| Compound | Space group | Case | Theory | Result |
|---|---|---|---|---|
| GaZn2O2N | Cmc2_1 | thulium substitutional on zinc (Tm_Zn), in equilibrium with the competing phases the host would decompose into | r2SCAN with HSE06 band edges | defect formation energy ΔHD,q (q = +1, EF = EV) -0.70 eV; defect formation energy ΔHD,q (q = 0, EF = EV) 1.91 eV |
| Zn15Cu2Ca2 | R-3m | neutral vacancy on the calcium sublattice (V_Ca), Ca-rich | DFT-r2SCAN | formation enthalpy 3.0 eV |